First-principles data

rSCAN run on W3Se5S, freestanding sheet, under an in-plane biaxial strain of +0.5% finished: calculated smallest direct gap = 1.782 eV
GGA-PBE run on ordered Cs0.5Rb0.5F [P4/mmm] finished: calculated band gap = 5.09 eV
GGA-PBE run on Cu3Au-type Pt3Sn finished: lowest optical phonon at the zone centre (negative if imaginary) = 83.54 cm⁻¹
MACE-MPA-0 (machine-learned potential) run on Ba2Te3 [I41md] finished: bulk modulus = 28 GPa